Calculated properties

When a 4-atom Nb cluster on Rh(111) (lowest heaped or upright form) is calculated with PBEsol, the min. d(Nb–Nb), intracluster is 2.47 Å, the distance to the nearest surface Rh atom is 2.47 Å, the Q_Bader of the cluster is 2.16 e, the cluster net spin magnetic moment from Hirshfeld analysis is 0.0 μB and the cluster/support interaction energy with the isolated cluster kept at its adsorbed geometry (positive for attraction) is 14.15 eV.